DFT results

DFT (PBE) predicts that SnGeSb4Se8 (#8) has a formation energy per atom of -0.22 eV atom⁻¹.
PET-OMAD-S (machine-learned potential) gives In3P2As (P3m1) a formation energy per atom of -0.20 eV atom⁻¹.
vdW-DF-C09 gives Ba2ZrPbO6 (#123) (remark: doubtful: it includes the strain energy of another functional's geometry) a formation energy per atom of -2.89 eV atom⁻¹.
DFT-LDA gives Ta4C5 (#87) (remark: doubtful: it includes the strain energy of another functional's geometry) a formation energy per atom of -0.18 eV atom⁻¹.
PET-OMAD-S (machine-learned potential) gives Ga4AlP3As2 (#8) a formation energy per atom of -0.39 eV atom⁻¹.
DFT (PBE) predicts that NiPdPt2Co4O8 (C2/m) has a formation energy per atom of -0.86 eV atom⁻¹.
DFT (PBEsol) predicts that CrTaSe4 (#65) (remark: doubtful: it includes the strain energy of another functional's geometry) has a formation energy per atom of -0.47 eV atom⁻¹.
revTPSS gives Ru2PtNi (#47) (remark: doubtful: it includes the strain energy of another functional's geometry) a formation energy per atom of 0.12 eV atom⁻¹.